Simulation summary

According to a dielectric-dependent hybrid+SOC, the β-In<sub>0.25</sub>Ga<sub>1.75</sub>O<sub>3</sub>/β-Al<sub>1.25</sub>In<sub>0.5</sub>Ga<sub>0.25</sub>O<sub>3</sub> heterojunction, coherently strained to (010)-oriented β-In<sub>0.25</sub>Ga<sub>1.75</sub>O<sub>3</sub> (remark: this method failed a lab check: barrier for holes) has a hole barrier from the first layer into the second of 0.0983 eV.